First-principles data

Formula & System & Method & Remark & (+2/+1) charge transition level above the a-InGaZn$_{4}$O$_{7}$ VBM [eV] & (+1/0) charge transition level above the a-InGaZn$_{4}$O$_{7}$ VBM [eV] & (0/-2) charge transition level above the a-InGaZn$_{4}$O$_{7}$ VBM [eV] \\
\hline
Zn vacancy near the interface of amorphous HfO$_{2}$ on amorphous InGaZn$_{4}$O$_{7}$ & at a depth of 2.2 Å in amorphous InGaZn$_{4}$O$_{7}$ from interface 1 & HSE06 & one site in one model; a metastable level; the defect moves or rebonds away from this site; includes a wider rearrangement of the stack; this method missed its lab check & 1.36 & 1.32 & 1.30 \\